According to DFT (PBEsol), the (100) surface of EuNiGe3 [I4mm] (8.6 Å film) has an E$_{vac}$ − E$_{F}$ of 4.1 eV.

At the r2SCAN+rVV10 level, a sheet of Ni5SnSe2 [I4/mmm] (1 layer) shows an average nearest-neighbor distance of 2.382 Å, a height difference Δz between the highest and lowest atoms of 6.552 Å and a unit-cell parameter a of 3.653 Å.

According to r2SCAN meta-GGA, Ge3C [Imm2] has an average volume per atom of 17 Å³ per atom.

According to r2SCAN+rVV10, the (101) surface plane of Co$_{2}$MoTi$_{3}$ [P4/mmm] (d$_{slab}$ = 5.7 Å) has an E$_{vac}$ − E$_{F}$ of 4.1 eV.

At the DFT (PBEsol) level, the (010) surface plane of ordered Cd$_{0.2}$Hg$_{0.8}$S$_{0.2}$Te$_{0.8}$ [Imm2] (d$_{slab}$ = 11.3 Å) shows an electron affinity of 4.4 eV.

According to DFT (PBEsol), AlIn2B3P3Sb3 [P31m] (remark: doubtful) has an ε$_{∞}$ (isotropic average) of 11.87 and a mean long-wavelength refractive index of 3.446.

At the SG4 level, the (010) surface plane of Cu$_{4}$Ca$_{3}$Si$_{2}$ [C2/m] (d$_{slab}$ = 8.0 Å) (remark: doubtful: it includes the strain energy of another functional's geometry) shows a specific surface energy of 1.2 J m-2.

According to HSEsol, the (100) surface plane of GaIn$_{2}$As$_{2}$Sb [I-4m2] (d$_{slab}$ = 10.7 Å) has a theoretical band-gap energy of 0.9 eV.